crystal, symmetry, system, measured, functional, remark, result
LiIBr2, P6_3/mmc, +1% uniaxial strain along [1-100], -, r²SCAN, -, "energy relative to the unstrained cell 0.179 meV/atom; uniaxial stress, positive in tension 0.179 GPa"
CuKCs4O2S, P4/mmm, -, -, GGA-PBEsol, -, volume 32.5 Å³/atom
aluminum telluride, I4_1md, -, "Al2Te3 (phase not stated): formation enthalpy = -78 kcal/mol (298 K, combustion microbomb calorimetry)", r²SCAN, -, formation energy -0.55 eV/atom
La-Pd-Ni-Al compound La2Pd3NiAl2, P3m1, -, -, GGA-PBEsol, without LO-TO splitting, highest zone-center phonon 300 cm-1
Pt-Al compound PtAl5, I4/mcm, -, -, HSE06, -, calculated band gap 0.00 eV
barium scandium zinc germanide (BaScZn2Ge2), P-3m1, -, -, r²SCAN, -, "density of states within about 0.2 eV of the Fermi level 0.565 states/eV per atom; Drude plasma energy (mean over directions) 3.250 eV; Drude plasma energy (in the basal plane) 3.644 eV; resistivity times mean free path, ρλ (mean over directions) 20.17 10⁻¹⁶ Ω m²; resistivity times mean free path, ρλ (in the basal plane) 16.58 10⁻¹⁶ Ω m²"
LuFCl2, C2/c, at 16 GPa, -, PET-OMat-S (machine-learned potential), -, volume 16.4 Å³/atom
lead zinc telluride (PbZnTe2), P3m1, -, -, HISS+SOC, -, calculated band gap 0.56 eV
YNiGa2, R-3m, -, -, GGA-PBEsol, -, lowest optical phonon at the zone centre (negative if imaginary) 117.4 cm⁻¹; resistivity from phonons at 300 K (in the basal plane) 18.35 μΩ cm; resistivity from phonons at 300 K (along c) 56.00 μΩ cm; electron-phonon coupling constant λ 0.403; electrons' mean free path at 300 K 6.644 nm
A15 Mo3Pt, Pm-3n, -, -, HISS, -, density of states within about 0.2 eV of the Fermi level 0.671 states/eV per atom
HfBaAs2O8, C2/m, -, -, QSGW, -, calculated smallest direct gap 8.048 eV
Nb-Al compound NbAl2, Cmmm, -, -, HSE06, without LO-TO splitting, highest zone-center phonon 390 cm-1